| Formula | Functional | Result |
|---|---|---|
| R-3m PdCoO2 (01-15) deposited on P-6m2 WC (10-10) | r²SCAN+rVV10 | work per unit area to separate the interface into two free surfaces 3.46 J m⁻²; shortest interfacial contact distance 1.45 Å; V_CPD -1.10 eV |
| I4/mmm In (110) deposited on Pbcn FeAl3Si2 (001) | r²SCAN+rVV10 | work per unit area to separate the interface into two free surfaces 1.79 J m⁻²; shortest interfacial contact distance 2.72 Å; V_CPD -0.590 eV |
| Ibam Ba2ZnAs2 (010) deposited on P4_2/nmc HfO2 (101) | r²SCAN+rVV10 | work per unit area to separate the interface into two free surfaces 0.852 J m⁻²; shortest interfacial contact distance 2.75 Å; dipole potential step across the interface -1.82 eV |
| F-43m ZnS (110) deposited on Pm-3m K3AuO (110) | r²SCAN+rVV10 | work per unit area to separate the interface into two free surfaces 0.996 J m⁻²; shortest interfacial contact distance 1.87 Å; dipole potential step across the interface 3.87 eV |